Simulation summary

When S₂O₆I₄Cl₄ (space group P-1) is calculated with r²SCAN+D4, the heat of formation is -0.63 eV per atom.
When ThNF (space group Pnma) is calculated with HSE06, the V/N is 15.4 Å³ per atom.
We ran rev-vdW-DF2 on BaPdS2 (space group Cmcm) and found that its volumetric mass density is 5.06 g/cm³ and its energy above the lowest-energy combination of other phases is 10 meV atom⁻¹.
When ZnBe₂Pt₂S₅ (space group Imm2) is calculated with HSEsol, the theoretical band-gap energy is 2.20 eV.